Calculated properties

three-N-backbonded Ga dangling bond plus OH near the interface between Si<sub>3</sub>N<sub>4</sub> and the polar faces of GaN, d = 0.6 Å into GaN, interface 1: Ga-polar GaN(0001)/Si<sub>3</sub>N<sub>4</sub> by r2SCAN (remark: one site in one model; shallow levels aren't counted; a lower structure may be missing; its depth differs with its charge) -> stable charge state for E<sub>F</sub> from E<sub>V</sub> to E<sub>C</sub> in GaN 0.00 e
monoclinic ZrO<sub>2</sub>, pair made of a substitutional Ge impurity at the Zr site and a substitutional C impurity at the O site, charge +2, at a 3-fold site of O, C1 symmetry, local vibrational mode: the highest of 2, mainly a stretch of O-C by r2SCAN (remark: its lab check passed, but had no case like this) -> Δω<sub>harm</sub> (¹²C→¹³C at defect C) -36.9 cm^-1, ¹⁶O → ¹⁸O isotope shift of the harmonic frequency for an O atom 1.27 Å from the defect C atom -20.9 cm^-1